First-principles data

We ran py-sc-fermi on GaAlN2 [P3m1] (density: 18, kelvin: 300, masses: electron 0.25 hole 2.75) and found that its log₁₀(ne/cm⁻³) at 300 K is 17.1.